Computed values

According to BEEF-vdW on rev-vdW-DF2 geometries, an ordered monolayer of the alkene C20H40 (Si-H* + R-CH=CH2 → Si-CH2CH2R*, R = octadecyl) on Si(110), with one H on each top Si atom (3.19 molecules per nm², 2 per cell) (remark: this kind of calculation missed its lab check; such changes were mostly too negative) has a change in work function on coating (the step in the vacuum level, with no band bending) of -0.53 eV.